Simulation summary

According to r2SCAN, an In atom (bonded to 6 O; to 5 O without the defect; 3.42 Å from the defect) at an O vacancy holding one H (charge +1; as H on metal; the missing O was bonded to 4 In; nearest metals In at 1.8 Å, In at 2.6 Å, In at 2.6 Å, In at 3.6 Å and In at 3.6 Å) in amorphous In2O3 (remark: not checked against measurements; a learned potential made the glass; includes a lasting rearrangement of the glass; without the cell's charged background, about 0.2 eV higher per unit of positive charge; with the core hole its sign may differ) has an initial-state In 1s core-level shift (CLS) from the mean In binding energy in the defect-free film of -0.01 eV and a ΔE_B(In 1s, initial state) with respect to the same site in the defect-free cell of -0.26 eV.
At the r2SCAN level, an In atom (with a share of the trapped electrons; neighbours O at 2.14, 2.16, 2.18, 2.33 and 2.41 Å; nearest metal In at 2.97 Å; 2.78 Å from the defect) at interstitial H (charge -1; as a hydroxyl; nearest metals Zn at 2.5 Å, In at 2.8 Å, Ga at 2.9 Å, In at 2.9 Å and Ga at 3.5 Å) in amorphous InGaZnO4 of low density (4.75 g/cm³) (remark: not checked against measurements; a learned potential made the glass; it may ionize in a larger cell; metals trap two of the electrons, and in HSE06 such forms are almost never as stable as charge +1; includes a lasting rearrangement of the glass; without the cell's charged background, about 0.2 eV higher per unit of positive charge; with the core hole its sign may differ) shows an initial-state In 1s core-level shift (CLS) from the mean In binding energy in the defect-free film of 0.20 eV and a ΔE_B(In 1s, initial state) with respect to the same site in the defect-free cell of 0.33 eV.
According to r2SCAN, an In atom (neighbours O at 2.12, 2.14, 2.16, 2.16 and 2.22 Å; nearest metal Zn at 3.05 Å; 2.89 Å from the defect) at interstitial H (charge +1; as a hydroxyl; nearest metals Zn at 2.6 Å, Ga at 2.7 Å, Zn at 2.8 Å, Zn at 2.8 Å and In at 2.9 Å) in a-InGaZnO (In:Ga:Zn = 5:1:6) (remark: not checked against measurements; a learned potential made the glass; without the cell's charged background, about 0.2 eV higher per unit of positive charge; with the core hole its sign may differ) has an initial-state In 1s core-level shift (CLS) from the mean In binding energy in the defect-free film of 0.97 eV and a ΔE_B(In 1s, initial state) with respect to the same site in the defect-free cell of 0.45 eV.
According to r2SCAN, an In atom (bonded to 6 O; 3.68 Å from the defect) at interstitial H (charge +1; as a hydroxyl; nearest metals Ga at 2.4 Å, In at 2.7 Å, In at 2.8 Å, Ga at 3.1 Å and Ga at 3.3 Å) in amorphous In-Ga oxide (In:Ga = 1:1) (remark: not checked against measurements; a learned potential made the glass; without the cell's charged background, about 0.2 eV higher per unit of positive charge; with the core hole its sign may differ) has an initial-state In 1s core-level shift (CLS) from the mean In binding energy in the defect-free film of -0.33 eV and a ΔE_B(In 1s, initial state) with respect to the same site in the defect-free cell of -0.05 eV.
According to r2SCAN, an In atom (neighbours O at 2.05, 2.06, 2.08 and 2.11 Å; nearest metal Zn at 3.10 Å; 3.49 Å from the defect) at interstitial H (charge +1; as a hydroxyl; nearest metals Zn at 2.5 Å, In at 2.7 Å, Zn at 2.8 Å, Ga at 3.0 Å and Zn at 3.0 Å) in a-InGaZnO (In:Ga:Zn = 1:3:2) (remark: not checked against measurements; a learned potential made the glass; without the cell's charged background, about 0.2 eV higher per unit of positive charge; with the core hole its sign may differ) has an initial-state In 1s core-level shift (CLS) from the mean In binding energy in the defect-free film of 0.03 eV and a ΔE_B(In 1s, initial state) with respect to the same site in the defect-free cell of 0.60 eV.
At the r2SCAN level, an In atom (bonded to 6 O; 3.70 Å from the defect) at interstitial H (charge -1; as H on metal; nearest metals In at 1.9 Å, In at 2.1 Å, In at 2.9 Å, In at 3.2 Å and In at 3.7 Å) in amorphous In-Ga-Zn oxide (In:Ga:Zn = 3:1:1) (remark: not checked against measurements; a learned potential made the glass; usually not the lowest form at this charge; includes a lasting rearrangement of the glass; without the cell's charged background, about 0.2 eV higher per unit of positive charge; with the core hole its sign may differ) shows an initial-state In 1s core-level shift (CLS) from the mean In binding energy in the defect-free film of -0.31 eV and a ΔE_B(In 1s, initial state) with respect to the same site in the defect-free cell of -0.05 eV.
At the r2SCAN level, an In atom (neighbours O at 2.19, 2.21, 2.21, 2.22 and 2.23 Å; H at 1.78 Å; nearest metal In at 3.11 Å; 1.78 Å from the defect) at an O vacancy holding one H (charge -1; as H on metal; the missing O was bonded to 3 In and 1 Ga; nearest metals Ga at 1.3 Å, In at 1.7 Å, In at 2.6 Å, In at 2.6 Å and In at 3.7 Å) in amorphous oxide of In and Ga in the atomic ratio 3:1 (remark: not checked against measurements; a learned potential made the glass; metals trap two of the electrons, and in HSE06 such forms are almost never as stable as charge +1; without the cell's charged background, about 0.2 eV higher per unit of positive charge; with the core hole its sign may differ) shows an initial-state In 1s core-level shift (CLS) from the mean In binding energy in the defect-free film of 0.13 eV and a ΔE_B(In 1s, initial state) with respect to the same site in the defect-free cell of 0.05 eV.
At the r2SCAN level, an In atom (bonded to 5 O; 2.12 Å from the defect) at an O vacancy (charge +2; the missing O was bonded to 3 In; nearest metals In at 2.1 Å, In at 2.2 Å, In at 2.6 Å, In at 2.7 Å and Zn at 3.6 Å) in a-InGaZnO (In:Ga:Zn = 3:1:2) (remark: not checked against measurements; a learned potential made the glass; without the cell's charged background, about 0.2 eV higher per unit of positive charge; with the core hole its sign may differ) shows an initial-state In 1s core-level shift (CLS) from the mean In binding energy in the defect-free film of 0.26 eV and a ΔE_B(In 1s, initial state) with respect to the same site in the defect-free cell of 0.07 eV.
According to r2SCAN, an In atom (with a share of the trapped electrons; neighbours O at 2.11, 2.12 and 2.21 Å; nearest metal Zn at 2.66 Å; 4.05 Å from the defect) at interstitial H (charge -1; as a hydroxyl; nearest metals Zn at 2.5 Å, Zn at 2.6 Å, In at 2.6 Å, In at 2.8 Å and Ga at 2.8 Å) in a-InGaZnO (In:Ga:Zn = 2:1:1) (remark: not checked against measurements; a learned potential made the glass; metals trap two of the electrons, and in HSE06 such forms are almost never as stable as charge +1; includes a lasting rearrangement of the glass; without the cell's charged background, about 0.2 eV higher per unit of positive charge; with the core hole its sign may differ) has an initial-state In 1s core-level shift (CLS) from the mean In binding energy in the defect-free film of 0.35 eV and a ΔE_B(In 1s, initial state) with respect to the same site in the defect-free cell of 0.38 eV.
According to r2SCAN, an In atom (bonded to 6 O; 3.19 Å from the defect) at an O vacancy holding one H (charge +1; as H on metal; the missing O was bonded to 2 In and 1 Zn; nearest metals In at 2.1 Å, In at 2.1 Å, Zn at 2.2 Å, In at 3.2 Å and Zn at 3.2 Å) in a-InGaZnO (In:Ga:Zn = 5:1:3) (remark: not checked against measurements; a learned potential made the glass; without the cell's charged background, about 0.2 eV higher per unit of positive charge; with the core hole its sign may differ) has an initial-state In 1s core-level shift (CLS) from the mean In binding energy in the defect-free film of -0.03 eV and a ΔE_B(In 1s, initial state) with respect to the same site in the defect-free cell of 0.04 eV.
According to r2SCAN, an In atom (bonded to 6 O and 1 H; to 6 O without the defect; 2.09 Å from the defect) at an O vacancy holding one H (charge -1; as H on metal; the missing O was bonded to 1 In and 3 Zn; nearest metals In at 1.4 Å, Zn at 1.8 Å, Zn at 2.1 Å, Zn at 2.7 Å and Zn at 3.3 Å) in amorphous oxide of In and Zn in the atomic ratio 1:3 (remark: not checked against measurements; a learned potential made the glass; it may ionize in a larger cell; metals trap two of the electrons, and in HSE06 such forms are almost never as stable as charge +1; without the cell's charged background, about 0.2 eV higher per unit of positive charge; with the core hole its sign may differ) has an initial-state In 1s core-level shift (CLS) from the mean In binding energy in the defect-free film of 0.16 eV and a ΔE_B(In 1s, initial state) with respect to the same site in the defect-free cell of 0.19 eV.